Calculated properties

| Crystal | Case | Method | Remark | Result |
|---|---|---|---|---|
| bare AlN(10-10) | etch step CH2F2(g) → CH2 (on 1 N) + 2 F (each on 1 Al), with the surface's Al-N formed, and Al-N parted (CH2F2 breaking its C-F bond), 0.93 nm² cell | r2SCAN+rVV10 | not checked against measurements; crowded by its periodic images | E$_{ads}$ of the reactant (negative if bound) -1.02 eV; E$_{rxn}$ (product minus isolated reactants) -5.70 eV |
| α-cristobalite SiO2(101) with 4.9 F per nm² | ligand transfer F* + CH3COOH → CH3COO* + HF, which hands CH3COO to a top Si atom (originally bonded to 3 O and 1 F), 1.63 nm² cell | rev-vdW-DF2//r2SCAN+rVV10 | not checked against measurements | reactant adsorption energy before reaction (negative means binding) -0.42 eV; reaction energy from the separated reactants to the separated products 0.49 eV; reaction energy before product desorption, relative to the separated reactants 0.03 eV; product desorption energy 0.46 eV |
| (110) surface of silicon with every outermost atom terminated by a single hydrogen atom | etch step (*Si)(*SiH)2Si• + CCl4(g) → (*Si)(*SiH)2SiCl + CCl3(g) (the dangling bond taking Cl from CCl4), A$_{cell}$ = 1.25 nm² | RPBE//r2SCAN+rVV10 | not checked against measurements | E$_{ads}$ of the reactant (negative if bound) 0.20 eV; reaction energy from separated reactants to separated products -1.16 eV; energy of the adsorbed products relative to the separated reactants -1.00 eV; desorption energy of the gas-phase product -0.16 eV |
| otherwise Cl-covered Ge(001)-2×1 | reaction Si3H8(g) → SiH(SiH3)2* + H* (dissociative adsorption) at the two atoms of one dimer (bare Ge and bare Ge), 2.56 nm² cell | HSE06-D3(BJ)//r2SCAN+rVV10 with a ωB97M-V cluster correction | not checked against measurements | reactant adsorption energy (negative if bound) -0.99 eV; energy change on going from the separated reactants to the product -1.98 eV |
| hydroxylated α-Al$_{2}$O$_{3}$ (0001) with a bridging OH density of 15.3 nm⁻² | reaction O-AlMeCl* + N2O → O-AlCl(OMe)* + N2 (oxidant's insertion; following O-H* + AlMe2Cl → O-AlMeCl* + CH4; the grafted Al is bonded to one O and two OH of the surface), A$_{cell}$ = 1.37 nm² | r2SCAN+rVV10 | not checked against measurements | E$_{ads}$ before reaction (negative = bound) -0.38 eV; reaction energy from separated reactants to separated products -3.48 eV; ΔE (separated reactants → adsorbed products, before desorption) -3.66 eV; desorption energy of the gas-phase product 0.18 eV |